First-principles data

formula  symmetry  system  functional  result
ZrSi₂N₄  No. 160  (0001) in-plane biaxial strain of +1.2%  PBEsol  lattice constant a 5.793 Å; crystallographic density D_x 4.628 g/cc; nearest-neighbor distance averaged over all atoms 1.869 Å; distance from nitrogen to the furthest atom in its first coordination sphere 2.158 Å
V2O5  I4/mmm  at 2 GPa  r2SCAN  average DOS within approximately ±0.2 eV of the Fermi level 0.240 states/eV per atom
cubic CsSnI₃  No. 221  -  PBEsol  G_VRH 8.31 GPa; isotropic Young's modulus in the Voigt–Reuss–Hill (VRH) scheme 21.64 GPa; single-crystal elastic constant C11 45.02 GPa; single-crystal elastic constant C12 4.76 GPa; single-crystal elastic constant C44 4.15 GPa; VRH Poisson's ratio 0.302
Ta₂Nb₅N₇ (tantalum niobium nitride)  No. 12  -  PBEsol  average DOS within approximately ±0.4 eV of the Fermi level 0.384 states/eV per atom